DFT results

- NaBaAgH4 (P3m1): r2SCAN electron mass m* in the basal (ab) plane 0.96 m₀, me* along c 1.2 m₀
- Ba2LaInO5 (Cmc2_1): r2SCAN me*[100] 0.42 m₀, electron effective mass along [010] 0.45 m₀, me* along c 0.48 m₀
- RbMnIBr2 (P2_1/m): r2SCAN+U+rVV10 electron effective mass along [010] 1.0 m₀, electron effective mass at 3° from the normal to the bc plane 1.8 m₀, electron effective mass at 3° from the c axis 2.2 m₀
- TlAs3O8 (P-3): r2SCAN electron mass m* in the basal (ab) plane 0.67 m₀, me* along c 1.8 m₀
- La2MgMnO6 (R-3): r2SCAN+U electron mass m* in the basal (ab) plane 2.2 m₀, me* along c 1.8 m₀
- ZnCoSi2O6 (Pbca): r2SCAN+U me*[100] 44 m₀
- TlSeO3 (P2_1/c): r2SCAN electron effective mass at 5° from the a axis 0.78 m₀, electron effective mass along [010] 1.1 m₀, electron effective mass at 5° from c* 2.0 m₀
- OsSi2 (Cmce): r2SCAN electron effective mass along [010] 0.40 m₀, me*[100] 0.46 m₀, me* along c 0.82 m₀
- nickelbischofite (NiCl2·6H2O): r2SCAN+U+rVV10 electron effective mass at 17° from the normal to the bc plane 49 m₀
- MgMnSe2 (P4/mmm): r2SCAN electron mass m* in the basal (ab) plane 0.40 m₀, me* along c 0.35 m₀
- C18H14FNO2 (P-1): r2SCAN+rVV10 electron effective mass at 8° from the a axis 4.0 m₀, electron effective mass at 24° from [011] 12 m₀
- SrSnSe2 (P2_1/c): r2SCAN+rVV10 electron effective mass along [010] 0.17 m₀, electron effective mass perpendicular to the ab plane 0.29 m₀, me*[100] 0.91 m₀
- Tl2HoYSe4 (P2/m): r2SCAN+rVV10 electron effective mass along [010] 0.69 m₀, electron effective mass at 4° from the a axis 0.72 m₀, electron effective mass at 4° from c* 2.1 m₀
- MgAm2(BO3)2 (C2/m): r2SCAN electron effective mass at 17° from the a axis 1.7 m₀, conduction-band effective mass normal to that direction 0.84 m₀
- NaLiTiN2 (C2/m): r2SCAN electron effective mass at 3° from the c axis 0.70 m₀, electron effective mass along [010] 2.5 m₀, electron effective mass at 3° from the normal to the bc plane 5.1 m₀
- AgCuIn2Se4 (I-4): r2SCAN+rVV10 electron mass m* in the basal (ab) plane 0.044 m₀, me* along c 0.038 m₀
- Mg2BeCl6 (C2/c): r2SCAN+rVV10 electron effective mass at 9° from the c axis 0.47 m₀, conduction-band effective mass normal to that direction 0.45 m₀
- ordered CsI0.6Br0.4 (C2/m): r2SCAN+rVV10 electron effective mass at 5° from the c axis 0.37 m₀, conduction-band effective mass normal to that direction 0.38 m₀
- Ce3N4 (R-3m): r2SCAN electron mass m* in the basal (ab) plane 17 m₀, me* along c 50 m₀
- Rb2HfAs2S6 (P-3): r2SCAN+rVV10 electron mass m* in the basal (ab) plane 2.8 m₀, me* along c 1.9 m₀
- FrClF3 (I4/mmm): r2SCAN electron mass m* in the basal (ab) plane 2.9 m₀, me* along c 32 m₀
- C9H27Ge4 (R-3): r2SCAN+rVV10 electron mass m* in the basal (ab) plane 0.89 m₀, me* along c 0.87 m₀
- Cs3PmTm2Te6 (C2/m): r2SCAN+rVV10 electron effective mass along [010] 0.41 m₀, me*[100] 0.41 m₀, electron effective mass perpendicular to the ab plane 0.60 m₀
- RbKZrF6 (P-31c): r2SCAN electron mass m* in the basal (ab) plane 1.8 m₀, me* along c 2.1 m₀